Computed values

| crystal | symmetry | case | functional | remark | electron affinity [eV] |
|---|---|---|---|---|---|
| tolovkite (IrSbS) | P213 | (001) surface, 15.1 Å film | r2SCAN | - | 4.50 |
| WV₂O₆ (001) | P4₂/mnm | 12.9 Å film | HSE06 | doubtful | 3.27 |
| Cu₂HgGeS₃Te (010) | Cm | 7.9 Å film | optB88-vdW | - | 4.47 |
| SrAu₂SnS₄ (100) | I222 | 12.9 Å film | vdW-DF2 | - | 4.54 |
| Mg₂CdSe₃ (010) | Cc | 12.7 Å film | PBEsol | - | 4.07 |
| LiInS2 | Pna21 | (100) surface, 6.9 Å film | PBEsol | - | 4.16 |
| Sr₂Sc₂O₅ (001) | C2/m | 11.1 Å film | PBEsol | - | 1.99 |
| rutile MgF2 | P42/mnm | (110) surface, 13.1 Å film | HSE12 | - | 2.18 |
| KAuCl₂ (100) | C2/m | 12.2 Å film | GAM | - | 2.88 |
| CdSn7O8 | Pmm2 | sheet, 2 layers | r²SCAN+rVV10 | doubtful | 4.50 |
| MgCdZn4O6 | C2/m | (100) surface, 6.5 Å film | WC | - | 4.55 |
| NiGaO3 | - | (001) film, about 9 Å thick ({0001} on the underlying hexagonal axes), with Al for the outermost Ga | SCAN+rVV10 | - | 6.07 |
| Bi2Sb2STe5 | Cm | sheet, 2 layers | rev-vdW-DF2 | - | 4.74 |
| Ba2Nb2O7 | C2/m | (110) surface, 6.2 Å film | PBEsol | - | 2.08 |
| Ga4AlN3P2 | C2 | (100) surface, 3.8 Å film | vdW-DF3-opt2 | - | 4.82 |
| VOBr₂ | Immm | 2D form, 3 layers | HISS | doubtful: this k-mesh is coarse for a metal | 6.15 |
| SrCaNI (11-20) | R-3m | 7.7 Å film | HISS | - | 1.92 |
| LuInI₆ | C2 | 2D form, 2 layers | SCAN | - | 4.58 |
| Te2SeO7 | - | sheet | mBEEF | - | 5.13 |
| UO₂Br | Cmcm | 2D form, 1 layer | TASK | - | 6.00 |
| IrP₂ (010) | P2₁/c | 14.5 Å film | HISS | - | 4.98 |
| CdHgTe₂ | P2₁/c | 2D form, 3 layers | r²SCAN+D3(BJ) | - | 4.52 |
| CsCdAs (100) | P4/nmm | 13.8 Å film | MS1 | - | 2.17 |
| Y₂CI₂ | P-3m1 | 2D form, 3 layers | r²SCAN+D3(BJ) | - | 4.53 |
| elpasolite K₂NaCrF₆ (110) | - | 5.8 Å film | HISS | - | 1.53 |
| Ga₃Al₂N₂P₃ (100) | I-4m2 | 7.2 Å film | HSE06 | - | 3.95 |
| Te₂As₂S | R-3m | 2D form, 1 layer | r²SCAN+D3(BJ) | - | 3.88 |
| KCrOsO₆ (11-20) | P312 | 7.6 Å film | LDA | not the ground state | 5.34 |
| BaCuCrAs2 | I-4m2 | (100) surface, 4.1 Å film | HSE06 | doubtful | 4.14 |
| GeO | - | 2D form | LDA | - | 3.32 |
| Cs₂SnCl₂I₂ (100) | I4/mmm | 11.1 Å film | PBEsol | - | 2.91 |
| GaAlB₂P₄ (010) | Cm | 5.2 Å film | HSE06 | - | 5.42 |